First-principles data

compound; symmetry; method; remark; result
AgGaSiO4; I-4; r2SCAN; -; "EFG tensor eigenvalue Vzz for Ag 6.58 ×10²¹ V/m²; Ag-site field-gradient asymmetry parameter 0.00; EFG tensor eigenvalue Vzz for Ga 1.38 ×10²¹ V/m²; Ga-site field-gradient asymmetry parameter 0.00; Ga quadrupolar coupling constant CQ (absolute value) 5.71 MHz; highest nuclear quadrupole resonance frequency of gallium 2.85 MHz"
SrAg2Ga6; Immm; r2SCAN; -; "spectral extent of optical hyperbolicity 0.00 eV; average interband ε₂ between 800 and 2500 nm 27"
Cs3NaMo2S8; P-3m1; r2SCAN + SOC; -; "spin-orbit-induced spin splitting in the valence band 0.00 meV; linear-in-k valence-band spin-splitting parameter 0.00 eV Å; energy separation of the spin-split conduction bands 0.00 meV; conduction-band spin-splitting constant α 0.00 eV Å"
YSbAt6; C2; r2SCAN+rVV10; -; "average volume of yttrium atoms by Bader partitioning 16.7 Å3; average volume of antimony atoms by Bader partitioning 24.9 Å3; average volume of astatine atoms by Bader partitioning 52.7 Å3"
BaV2SiO8; P-3; r2SCAN; -; me* 6.40 m0
Zr2AgAl; Pmmm; r2SCAN; -; cell volume per atom 19.5 Å3/atom
ScZrSi; P-62m; r2SCAN; With all its spins parallel, the crystal lies 15 meV per spin above this order in r2SCAN, which is far more than in the model. So its spins don't follow the model, and none of these values can be relied on; Weiss temperature 482 K
CaFeSi2; P21/m; r2SCAN; -; "stiffness matrix element C11 218 GPa; stiffness matrix element C12 40.2 GPa; stiffness matrix element C13 24.6 GPa; stiffness matrix element C22 179 GPa; stiffness matrix element C23 53.7 GPa; stiffness matrix element C33 155 GPa"
Zr3Cr2Ga6; Pmmn; r2SCAN; -; "plasma frequency ωp 1.88 eV; square root of the mean-square Fermi velocity 2.11 ×10⁵ m/s; product of resistivity and mean free path 31.7 ×10⁻¹⁶ Ω m²; smallest intraband plasma frequency 1.82 eV; maximum Drude plasma frequency 1.91 eV; product of resistivity and electron mean free path along the most favourable axis 28.2 ×10⁻¹⁶ Ω m²"
Ni3Pd4Cu2; C2/m; r2SCAN; -; "EFG tensor eigenvalue Vzz for Cu -1.44 ×10²¹ V/m²; Cu-site field-gradient asymmetry parameter 0.19; Cu quadrupolar coupling constant CQ (absolute value) 7.67 MHz; highest nuclear quadrupole resonance frequency of copper 3.86 MHz"
MnHfSnO6; P42nm; r2SCAN+U; -; "occupation n_3d per Mn atom 4.7; VBM-referenced center of mass of the occupied Mn 3d partial DOS -4.17 eV; occupation n_5d per Hf atom 1.6; VBM-referenced center of mass of the occupied Hf 5d partial DOS -3.59 eV; occupation n_5s per Sn atom 0.6; VBM-referenced center of mass of the occupied Sn 5s partial DOS -6.79 eV"
BaMnO2I; Cmcm; r2SCAN+U+rVV10; -; "hole effective mass along [100] 0.80 m0; hole effective mass along c 0.97 m0; hole effective mass along [010] 5.1 m0"
LaIrAs; P63/mmc; r2SCAN; -; bulk modulus 119 GPa
KLiZnS2; I-4m2; r2SCAN; -; "nearest-neighbour Li–S distance 2.38 angstrom; nearest-neighbour Zn–S distance 2.38 angstrom; nearest-neighbour K–S distance 3.41 angstrom"
Ru5Si3; P63/mcm; r2SCAN; -; "plasma frequency ωp 2.72 eV; square root of the mean-square Fermi velocity 2.68 ×10⁵ m/s; product of resistivity and mean free path 19.3 ×10⁻¹⁶ Ω m²; smallest intraband plasma frequency 1.74 eV; maximum Drude plasma frequency 4.02 eV; product of resistivity and electron mean free path along the most favourable axis 9.44 ×10⁻¹⁶ Ω m²"
Ba2PdCuP2; P-6m2; r2SCAN; -; bulk modulus 68 GPa